Computed values

When ordered Ta₀.₂₅Nb₀.₇₅N [C2/m] (P = 10 GPa) is calculated with SCAN, the density of states within about 0.2 eV of the Fermi energy is 0.355 states/eV per atom.
We ran LAK on ordered Sn₀.₅Ge₀.₅ [F222] and found that its density of states within about 0.2 eV of the Fermi energy is 0.398 states/eV per atom.
When ReSSe [P-3m1] is calculated with LDA (VWN), the density of states within about 0.2 eV of the Fermi energy is 0.640 states/eV per atom.
We ran PBEsol on NaAlSi [P4/nmm] (+2.25% biaxial strain in the (001) plane) and found that its density of states within about 0.2 eV of the Fermi energy is 0.140 states/eV per atom, its strain energy per atom is 5.781 meV/atom and its mean in-plane stress (negative in compression) is 2.166 GPa.
We ran PBEsol on Ga₂NP [P3m1] (in the Al₂NP lattice) and found that its density of states within about 0.2 eV of the Fermi energy is 0.082 states/eV per atom.
When ordered PbSi₁.₅Ge₀.₅C₂ [R3m] is calculated with rev-vdW-DF2, the density of states within about 0.2 eV of the Fermi energy is 0.186 states/eV per atom.
We ran LDA+SOC on Bi₂SnZn [R3m] and found that its density of states within about 0.2 eV of the Fermi energy is 0.170 states/eV per atom and its average band velocity magnitude at EF is 5.557 10⁵ m/s.
When ordered CoGa₀.₅Al₀.₅ [P4/mmm] (+0.8% biaxial strain parallel to (100)) is calculated with optB88-vdW, the density of states within about 0.2 eV of the Fermi energy is 0.554 states/eV per atom, the average band velocity magnitude at EF is 2.492 10⁵ m/s, the strain energy per atom is 0.753 meV/atom and the mean in-plane stress (negative in compression) is 1.737 GPa.
When Sn₂CGe [Pmm2] is calculated with PBEsol+D3 (remark: doubtful), the density of states within about 0.2 eV of the Fermi energy is 0.282 states/eV per atom and the average band velocity magnitude at EF is 7.764 10⁵ m/s.
We ran LDA on ordered NiSi₀.₂₅Ge₀.₇₅ [Pm] (under +1.2% shear between [001] and [100]) and found that its density of states within about 0.2 eV of the Fermi energy is 0.283 states/eV per atom, its strain energy per atom is 0.755 meV/atom and its tangential stress is 1.588 GPa.
When Ga3NPAs [P3m1] is calculated with LDA, the density of states within about 0.2 eV of the Fermi energy is 0.090 states/eV per atom.
When L12 TiCo3 [Pm-3m] is calculated with PBE, the density of states within about 0.2 eV of the Fermi energy is 1.118 states/eV per atom, the average band velocity magnitude at EF is 2.433 10⁵ m/s, the spin polarization near the Fermi level is -75.21 % and the maximum atom-resolved spin moment is 1.098 μB.
We ran revPBE on fluorite-type CoSi₂ (-1% biaxial strain parallel to (001)) and found that its density of states within about 0.2 eV of the Fermi energy is 0.351 states/eV per atom, its average band velocity magnitude at EF is 7.352 10⁵ m/s, its strain energy per atom is 1.643 meV/atom and its mean in-plane stress (negative in compression) is -2.031 GPa.
When Zr5C2As3 [R-3m] is calculated with WC, the density of states within about 0.2 eV of the Fermi energy is 0.334 states/eV per atom.
We ran PBE on a two-dimensional crystal of WNbS₄ (uniaxial strain εyy = -2%, y in-plane and ⊥ shortest lattice vector) and found that its density of states within about 0.2 eV of the Fermi energy is 0.464 states/eV per atom.
We ran RPBE on CrFeHgZn [P4mm] (at 8 GPa) (remark: not the ground state) and found that its density of states within about 0.2 eV of the Fermi energy is 0.727 states/eV per atom, its average band velocity magnitude at EF is 2.323 10⁵ m/s, its spin polarization near the Fermi level is -44.20 % and its maximum atom-resolved spin moment is 3.157 μB.
When SnC [P3m1] is calculated with rVV10, the density of states within about 0.2 eV of the Fermi energy is 0.235 states/eV per atom.
When RuTaO4 [Cmmm] is calculated with LDA, the density of states within about 0.2 eV of the Fermi energy is 0.653 states/eV per atom, the spin polarization near the Fermi level is -40.52 % and the maximum atom-resolved spin moment is 0.585 μB.
We ran rev-vdW-DF2 on MoTiS₄ [P6̄m2] (remark: doubtful: the average over energy may be far from the value at the Fermi level itself, and can even change the other way) and found that its density of states within about 0.2 eV of the Fermi energy is 0.204 states/eV per atom.
We ran LDA on SnAuCdLi [F4̄3m] and found that its density of states within about 0.2 eV of the Fermi energy is 0.239 states/eV per atom and its average band velocity magnitude at EF is 10.37 10⁵ m/s.
When GaIn₂Se₃ [P3̄m1] is calculated with PBE, the density of states within about 0.2 eV of the Fermi energy is 0.387 states/eV per atom.
When Al₄Eu [I4/mmm] is calculated with PBE (remark: doubtful), the density of states within about 0.2 eV of the Fermi energy is 0.387 states/eV per atom and the spin polarization near the Fermi level is 29.44 %.
When Pb₂Pd [I4/mcm] (+3% biaxial strain parallel to (001)) is calculated with r2SCAN, the density of states within about 0.2 eV of the Fermi energy is 0.517 states/eV per atom, the strain energy per atom is 14.53 meV/atom and the mean in-plane stress (negative in compression) is 3.139 GPa.
We ran MS2 on Nb2Co3Ag [R-3m] and found that its density of states within about 0.2 eV of the Fermi energy is 1.018 states/eV per atom, its spin polarization near the Fermi level is 12.87 % and its maximum atom-resolved spin moment is 1.533 μB.